{"formula": "unsupported (-111) nanosheet comprising 6 cationic layers of m-ZrO2 (P21/c)", "case": "clean surfaces, 1 Sr substituting for Zr and 1 O vacancy per 44 Å² cell, dopants in the central layers", "xc": "PBEsol on r²SCAN+rVV10 geometries", "remark": "not checked against measurements", "solution energy (taking up rock-salt SrO and giving off monoclinic ZrO2) [eV per Sr]": 1.410, "magnitude of the change on doping in the vacuum-level step [eV]": 0.02}